First-principles data

- Co5Pd2 (C2/m), (100) surface, 8.4 Å film: HSE06 work function Φ 4.28 eV
- YRu2GeSi (I4mm), (100) surface, 6.2 Å film: r2SCAN+rVV10 work function Φ 4.46 eV
- PtPd<sub>4</sub>Ni<sub>4</sub> (I4/mmm, no. 139), (110) slab, 11.3 Å thick layer: r2SCAN net spin moment 0.59 μB/atom
- KOsOBr<sub>4</sub> (C2/m, no. 12), free-standing 2D crystal, layer number N = 1: HSE06+D3(BJ) (remark: doubtful) density of states within about 0.2 eV of the Fermi energy 0.244 states/eV per atom, highest spin moment of any atom 0.164 Bohr magnetons
- HfTi4C2N3 (I4mm), Zr substituting for Hf, 1 in 5: r2SCAN density of states within about 0.4 eV of the Fermi energy 0.312 states/eV per atom
- SrHfP<sub>2</sub> (R3m, no. 160), Te at the P position (6-fold site), 1 of 14 replaced: OFR2 density of states within about 0.4 eV of the Fermi energy 0.204 states/eV per atom
- Sr2N2F (C2/c), (010) surface, 8.4 Å film: PBEsol calculated energy gap 0.00 eV
- β-Y<sub>2</sub>Si<sub>2</sub>O<sub>7</sub>, Ca at the Y position, 1 of 6 replaced: BLYP (remark: doubtful: it includes the strain energy of another functional's geometry) substitution energy E<sub>sub</sub> 3.68 eV
- K<sub>4</sub>AgCl<sub>5</sub> (I4, no. 79), (100) slab, 4.8 Å thick layer: r2SCAN surface energy per unit area 0.21 J/m²
- W<sub>4</sub>Ru<sub>6</sub>NiPt (P1, no. 1): PBEsol formation energy per atom 0.09 eV/atom
- Mg<sub>4</sub>RhNi (P4/mmm, no. 123), (110) slab, 8.8 Å thick layer: PBEsol surface energy per unit area 1.30 J/m²
- In<sub>3</sub>Sn (I4/mmm, no. 139), (100) slab, 7.0 Å thick layer: HISS (remark: doubtful: it includes the strain energy of another functional's geometry) surface energy per unit area 0.40 J/m²